{"formula": "BiHgO₂Cl", "sg": "R3̄m", "xc": "r2SCAN+rVV10", "cell volume per atom [A^3/atom]": 20.3}
{"formula": "(100) PdInCl₇ surface", "sg": "C222", "xc": "r2SCAN+rVV10", "surface formation energy [J/m^2]": 0.20}